{"compound": "Tl3OBr", "space_group": "P63/mmc", "method": "r2SCAN+rVV10 shifted to the HSE06 gap", "calculated onset above band gap [eV]": 0.01, "onset of direct absorption at 10 per μm [eV]": 2.52, "direct absorption at 589 nm [per μm]": 4.4, "efficiency of an ideal solar cell 0.5 μm thick by direct absorption [%]": 25.4}
{"compound": "Ce2US6", "space_group": "Immm", "method": "r2SCAN shifted to the HSE06 gap", "calculated onset above band gap [eV]": 0.10, "onset of direct absorption at 10 per μm [eV]": 1.46, "direct absorption at 589 nm [per μm]": 2.9, "efficiency of an ideal solar cell 0.5 μm thick by direct absorption [%]": 29.9}
{"compound": "Ba4SrU3O12", "space_group": "C2", "method": "r2SCAN+U shifted to the HSE06 gap", "calculated onset above band gap [eV]": 0.04, "onset of direct absorption at 10 per μm [eV]": 5.46, "direct absorption at 589 nm [per μm]": 2.6, "efficiency of an ideal solar cell 0.5 μm thick by direct absorption [%]": 20.4}
{"compound": "Sr4Ce3NpN8", "space_group": "R-3m", "method": "r2SCAN shifted to the HSE06 gap", "calculated onset above band gap [eV]": 0.04, "onset of direct absorption at 10 per μm [eV]": 1.31, "direct absorption at 589 nm [per μm]": 3.6, "efficiency of an ideal solar cell 0.5 μm thick by direct absorption [%]": 32.0}